Computed values

| Crystal | Space group | System | Method | Result |
|---|---|---|---|---|
| ordered Hf0.5Ti0.5OsAs | No. 38 | under biaxial strain of +1% in the (100) plane | DFT-LDA | longest distance from As to its first shell of neighbours 2.971 Å; strain normal to the (100) plane -1.955 % |
| Ce2Pt2CdPb | No. 8 | under biaxial strain of +3% in the (001) plane | GGA-PBE | largest spin moment on one atom 0.690 μB; energy relative to the unstrained cell 14.28 meV/atom; mean in-plane stress, positive in tension 2.902 GPa |
| ZrRuN2 | No. 166 | - | GGA-PBEsol | energy of formation -0.91 eV/atom |
| Ti2NbN3 | No. 139 | - | GGA-PBEsol | density of states within about 0.2 eV of the Fermi level 0.418 states/eV per atom |